DFT results

At the ωB97X-D3(BJ) level, gaseous NbOBr3⁺ (doublet, cation of: tribromooxoniobium) shows a largest Br-Nb-O angle of 112 degrees.